Crystal  Case  Method  Remark  Zn 1s binding energy shift without final-state effects, relative to the Zn average in the defect-free film [eV]  Zn 1s binding energy shift in the initial-state approximation, relative to the same atom without the defect [eV]
a-InGaZnO₄ model prepared by cooling at 3 K/ps  Zn atom (bonded to 4 O; 3.88 Å from the defect) at interstitial H (charge +1; as a hydroxyl; nearest metals Zn at 2.4 Å, In at 2.6 Å, In at 2.7 Å, Zn at 2.9 Å and Zn at 3.0 Å)  r2SCAN meta-GGA  not checked against measurements; a learned potential made the glass; without the cell's charged background, about 0.2 eV higher per unit of positive charge; with the core hole its sign may differ  0.05  0.05